Crystal	Symmetry	System	Functional	Result
AlInMn2	P4/mmm	-	PBEsol+DMFT	largest persistent d-electron local moment in the paramagnet 3.184 μB; largest instantaneous d-shell moment m_inst 3.406 μB
HfCo2Ga	Fm-3m	-	PBEsol+DMFT	largest persistent d-electron local moment in the paramagnet 0.397 μB; largest instantaneous d-shell moment m_inst 1.434 μB; mass enhancement factor 1.792
Mo2NbSe2Te4	P3m1	-3% biaxial strain in the (0001) plane	PBEsol+DMFT	largest persistent d-electron local moment in the paramagnet 0.254 μB; largest instantaneous d-shell moment m_inst 1.768 μB; mass enhancement factor 1.139
Ir2MnRuV2	I4mm	-	PBEsol+DMFT	largest persistent d-electron local moment in the paramagnet 3.574 μB; largest instantaneous d-shell moment m_inst 3.733 μB
HfMoS3Te	P3m1	at 2 GPa	PBEsol+DMFT	largest persistent d-electron local moment in the paramagnet 0.064 μB; largest instantaneous d-shell moment m_inst 1.746 μB; mass enhancement factor 1.020
B19 MoPt	-	-	PBEsol+DMFT	largest persistent d-electron local moment in the paramagnet 0.093 μB; largest instantaneous d-shell moment m_inst 1.757 μB; mass enhancement factor 1.085
SrOsRuO6	P312	-	PBEsol+DMFT	largest persistent d-electron local moment in the paramagnet 0.178 μB; largest instantaneous d-shell moment m_inst 1.473 μB
Co2MgSc3	P4/mmm	-	PBEsol+DMFT	largest persistent d-electron local moment in the paramagnet 0.304 μB; largest instantaneous d-shell moment m_inst 1.426 μB; mass enhancement factor 1.399